First-principles data

With ωB97X-D3(BJ), we obtain for gaseous RhF (name: rhodium monofluoride) a zero-point energy of 0.033 eV and a harmonic frequency ωe of 535 cm^-1.

With r2SCAN, we obtain for an In atom (neighbours O at 2.08, 2.10, 2.15, 2.16 and 2.18 Å; nearest metal In at 3.04 Å; 2.23 Å from the defect) at an O vacancy (charge +1; the missing O was bonded to 2 In, 1 Ga and 1 Zn; nearest metals Zn at 2.1 Å, In at 2.2 Å, In at 2.3 Å, Ga at 2.5 Å and In at 3.3 Å) in amorphous In-Ga-Zn oxide (In:Ga:Zn = 1:2:1) (remark: a learned potential made the glass; this form is never the stable one in HSE06) a s-orbital spin population in the atom's PAW sphere of 0.009 electrons, a p-orbital spin population in the atom's PAW sphere of 0.006 electrons and a d contribution to the atomic spin moment inside the PAW sphere of 0.004 electrons.

Calculations on the gas-phase abstraction Ru(C6H6)(chd) + OH → Ru(cyclo[CH2CHCHCHCHCH])(C6H6) + H2O (chd: 1,3-cyclohexadiene) with ωB97X-D3(BJ) yield a Hirshfeld atomic charge of ruthenium in product 1 of 0.29 e, a d(O–H) of the new bond in the second product of 0.96 angstrom, a second-product Mayer bond order for the newly created O–H bond of 1.00 and a Hirshfeld charge on O in the second product of -0.33 e.

With PBEsol, we obtain for wurtzite AlN with Mg on 8.33% of the cation sites and Si on 8.33% of the cation sites ((0001) film at -1% biaxial strain, one quasi-random Al40Mg4Si4N48 cell) (remark: not checked against measurements) a static dielectric constant perpendicular to c at fixed strain of 8.30 and an ε∥(0) for E ∥ c at fixed strain of 9.79.

Calculations on F_{O} in theta-Al2O3 (charge 0, spin 1/2, on the O site with 3 Al at a mean 1.79 Å, about Cs symmetry, nucleus: O with 3 Al at 1.76 to 1.87 Å, 3.05 Å from the atom with the most spin) with r2SCAN on HSE06 geometries (remark: this charge is never the stable one) yield a quadrupolar coupling constant χ of oxygen-17 of 3.10 MHz and a Voronoi spin population of the atom of 0.041 electrons.

Calculations on ZrO2:Si (Pca2₁, Si on 6.25% of cation sites) (ε_biax = +1%, (111) film, one Zr30Si2O64 SQS, monodomain, axes: 1 long, 3 along P (P = 0 in fluorite)) with PBEsol (remark: not checked against measurements) yield a piezoelectric stress constant e33 of -1.23 C/m², a piezoelectric stress constant e31 of -1.30 C/m², a piezoelectric stress constant e32 of -1.41 C/m², a piezoelectric stress constant e15 of -0.10 C/m² and a piezoelectric stress constant e24 of 0.89 C/m².

With r2SCAN, we obtain for an O atom (bonded to 1 In, 1 Ga and 1 Zn; 2.77 Å from the defect) at an O vacancy holding one H (charge -1; as H on metal; the missing O was bonded to 2 In, 1 Ga and 1 Zn; nearest metals Zn at 1.8 Å, In at 1.8 Å, Ga at 1.9 Å, In at 2.7 Å and Ga at 3.3 Å) in amorphous InGaZnO4 (cooled at 270 K/ps) (remark: not checked against measurements; a learned potential made the glass; it may ionize in a larger cell; metals trap two of the electrons, and in HSE06 such forms are almost never as stable as charge +1; includes a lasting rearrangement of the glass; without the cell's charged background, about 0.2 eV higher per unit of positive charge; with the core hole its sign may differ) an initial-state chemical shift of the O 1s binding energy from its mean in the defect-free film of 0.03 eV and an initial-state oxygen 1s core-electron binding energy minus that of the same atom without the defect of 0.08 eV.

Calculations on an isolated Ti⁰–Zn⁰ atom pair (lowest-energy state found, with respect to the isolated atoms) with scalar-relativistic ωB97M-V (remark: not checked against measurements) yield a V(r = 0.2 Å) of 11980.3 eV, a V(r = 0.25 Å) of 7276.3 eV, a V(r = 0.3 Å) of 4693.7 eV, a V(r = 0.35 Å) of 3200.4 eV, a V(r = 0.4 Å) of 2283.1 eV and a V(r = 0.45 Å) of 1633.4 eV.

With PBEsol + Landauer transport, we obtain for the B20 CoSi(001) / one sheet of graphene / B20 CoSi(001) junction (stacking order bottom→top, 4:15:4 surface-cell matching, strains up to 1.5%, each layer's close-packed direction rotated by 7°, then 7°, relative to the one beneath, sheet aligned by its zigzag rows) (remark: the same calculation in r2SCAN missed its lab check on sharp joins of pure metals; an idealized interface; sensitive to the cell, as the crystal has few channels; its magnetic state is unsure; a lower structure may exist) a specific resistance of 772 fΩ m², a mean electron reflectance of 98.4 % and a Landauer G/A of 0.001274 ×10¹⁵ S/m².

Calculations on randomly distributed substitutional C on N sites in ZrN in Fm-3m, no. 225 (12% of N sites, equivalent to 5.8 per 100 total lattice sites) with PBEsol yield a crystallographic density Dx of 7.31 g/cm3 and a relative volume difference from the pristine crystal with the same number of sites (uncertain by 0.5 percentage points or more) of 1.0 %.

With r2SCAN+rVV10, we obtain for bis(cyclopentadienyl)ruthenium adsorbed on a full inhibitor layer of (dimethylamino)trimethylsilane (bound by SiMe3(NMe2) + H* → SiC3H9* + C2H7N; 0.7 per nm²) on methylated amorphous SiO2 with 2.8 Si-CH3/nm² and 1.4 OH/nm² (model of SiOCH) (cell footprint 1.45 nm²) (remark: one patch of a glass that a learned potential made; the slab may have a lower form) a d_min(H_molecule–O_surface) of 2.37 angstrom, a h(Ru) of the precursor above the uppermost heavy atom of the unperturbed layer of 0.3 angstrom and a Bader charge of the adsorbate of 0.01 e.

With RPBE//rev-vdW-DF2, we obtain for Mo(OH)N adsorbed on Mo/N-terminated β-Mo2N(001) (remark: the same calculation in rev-vdW-DF2 missed its lab check) a ΔE_form (ref. Mo(s), NH3(g), H2O(g), H2(g)) of 0.15 eV.

Calculations on solid In(C17H30N3)(Me)2 (C17H30N3 has SMILES C1CCC(N=C([N-]C2CCCCC2)N2CCCC2)CC1) (molecular crystal, space group Pbcn, 4 formula units per primitive cell, hypothetical packing copied from the Al analogue) with rev-vdW-DF2 (remark: the real compound may be bridged, and far less volatile) yield an average In-N bond distance of 2.240 angstrom, an average In-C bond distance of 2.190 angstrom, an intermolecular d_min(H···H) of 2.08 angstrom, a closest approach of carbon and hydrogen atoms in different molecules of 2.80 angstrom, a closest approach of nitrogen and hydrogen atoms in different molecules of 2.72 angstrom and a closest approach of indium and carbon atoms in different molecules of 4.20 angstrom.

With TASK on r2SCAN geometries, we obtain for InP (F-43m) with C on 3.12% of the In sites (6.1×10²⁰ cm⁻³) (periodic array of neutral dopants, at the undoped r2SCAN+rVV10 lattice, site symmetry 3m, no spin-orbit coupling) (remark: not checked against measurements; another form is close in energy, and other methods may prefer it) a calculated minority-spin in-gap impurity band centroid above the valence band edge of 1.33 eV, a calculated bottom of the in-gap minority-spin impurity band, measured from the valence band maximum of 1.23 eV, a calculated top of the minority-spin in-gap impurity band relative to the VBM of 1.38 eV, a band filling of the minority-spin impurity states in the gap of 0.0 %, a dopant (C) contribution to the spin-minority defect band in the gap of 29 % and a fraction of the minority-spin in-gap impurity band localized on the nearest neighbors of C of 16 %.

Calculations on CH3C(N)NC(CH2)CH2O(a) → CH3C(N)NC(CH2)CH2(a) + O(a) on the Cu(111) facet with harmonic transition-state theory on r2SCAN+rVV10//rev-vdW-DF2 (remark: the same calculation in rev-vdW-DF2 missed its lab check on barriers) yield a log10 k_fwd (s⁻¹) at 200 °C of 2.5, a log10 k_fwd (s⁻¹) at 300 °C of 4.2, a log10 k_fwd (s⁻¹) at 400 °C of 5.5 and a log10 of the reverse rate coefficient in s⁻¹ per surface site at 300 °C, for unit coverages of the reacting species of 5.2.

With LDA on r2SCAN+rVV10 geometries, we obtain for a shorted capacitor of tetragonal (P4mm) BaTiO3 (001) between Co-ended CoAl(001) electrodes (16 cation planes thick, ending in TiO2 below and BaO above, CsCl-type CoAl strained to fit the film, abrupt single-domain model, at the top electrode) (remark: the same calculation in r2SCAN+rVV10 missed its lab check; carriers spilled into the film in r2SCAN+rVV10, so barriers and fields reflect a pinned band edge, not the interface; sensitive to spin; includes any change in the interface's bonding) a ferroelectric modulation of the electron barrier height (polarisation away from minus towards the electrode) of 0.55 eV.